Computed values

[r²SCAN] Au3Ag3Pt2 [Pmmm]: states at Fermi level with spin-orbit coupling = 0.32 per eV per atom
[r²SCAN] Sn2AuTi8 [C2/m]: states at Fermi level with spin-orbit coupling = 0.70 per eV per atom